We ran r²SCAN on Sn2Pd4Ca3(0 1 0) (space group C2/m, monoclinic) (film thickness 6.8 Å) and found that its computed energy gap is 0.00 eV.
We ran HSE on Cu4Ag5(10-10) (space group P31m, trigonal) (film thickness 4.1 Å) and found that its computed energy gap is 0.00 eV.
We ran HSE on WMoV2O10 (space group P-4, tetragonal) and found that its computed energy gap is 2.12 eV.
When CaRhGa3 (space group I4mm) is calculated with HSE, the computed energy gap is 0.00 eV.